Simulation summary

When barium hafnium zirconium oxide (Ba3HfZr2O9) [Cmmm] (ε_biax = +1.5% in the (001) plane) is calculated with DFT-PBE (remark: doubtful), the m_h* (harmonic average over directions) is 1.183 m_0.